- ZrNi₄Zn (F4̄3m), neutral missing nickel atom, simulation box of 24 atoms: PBEsol average outward relaxation of the first-neighbor shell around the defect -0.059 Å, maximum host-atom displacement Δr_max 0.075 Å
- Fe₆CoPt (P4/mmm), neutral missing platinum atom, simulation box of 32 atoms: PBEsol average outward relaxation of the first-neighbor shell around the defect -0.147 Å, maximum host-atom displacement Δr_max 0.148 Å
- WSiC2 (P63mc), neutral W vacancy, 32-atom cell: PBE average outward relaxation of the first-neighbor shell around the defect 0.166 Å, maximum host-atom displacement Δr_max 0.475 Å
- tetragonal bismuth oxybromide, neutral missing bismuth atom, simulation box of 24 atoms: r2SCAN+D3(BJ) average outward relaxation of the first-neighbor shell around the defect 0.244 Å, maximum host-atom displacement Δr_max 0.246 Å
- Mo2SSe2Te (P3m1), neutral S-on-Te antisite, 24-atom cell: rev-vdW-DF2 average outward relaxation of the first-neighbor shell around the defect -0.052 Å, maximum host-atom displacement Δr_max 0.054 Å
- LiBO2 (P21/c), neutral O vacancy (3-fold site), 32-atom cell: r2SCAN average outward relaxation of the first-neighbor shell around the defect -0.296 Å, maximum host-atom displacement Δr_max 0.631 Å
- Ge₂SbAsTe₅ (P3m1), neutral arsenic on the germanium site (site 2 of 2), simulation box of 36 atoms: rev-vdW-DF2 average outward relaxation of the first-neighbor shell around the defect -0.023 Å, maximum host-atom displacement Δr_max 0.083 Å
- Sr₃CuFe₂O₆ (P4/mmm), neutral missing oxygen atom (next to 2 Fe), simulation box of 48 atoms: PBEsol average outward relaxation of the first-neighbor shell around the defect 0.035 Å, maximum host-atom displacement Δr_max 0.097 Å